aqueous-phase Si–Cl bond cleavage by H2O in a Si(SiH₃)₃–Cl cluster representing silicon after halogen etching (without additional explicit water molecules, etchant 1 mol L⁻¹, direct path (no adduct)) was studied in PBE0-D3(BJ)/SMD//B3LYP-D4 (remark: this method missed its lab check; the change with temperature is unreliable), where its log10 of the per-bond transition state theory rate in s⁻¹ at 80 °C in pure H2O equals -3.7 and its log10 of the per-bond transition state theory rate in s⁻¹ at 160 °C in pure H2O equals -1.5.
The F-O complex (off-center substitutional F at the Ru site, interstitial O) in ruthenium monoaluminide (Pm-3m) (CsCl structure, 108-atom host supercell) was studied in r2SCAN (remark: not checked against measurements; may include binding to the vacancy beside F), where its binding energy (most stable structure identified, positive for attraction and negative for repulsion) equals 1.216 eV.